Calculated properties

[r2SCAN] Ta4CrW3N4 (I4mm), +1.5% biaxial strain in the (001) plane: cell length a = 4.394 Å, length of lattice vector c = 15.32 Å, ρ = 15.54 g/cc, ⟨d_NN⟩ = 2.167 Å, shortest Cr–neighbor distance in the first coordination shell = 2.079 Å, largest Cr–ligand distance in the first coordination shell = 2.079 Å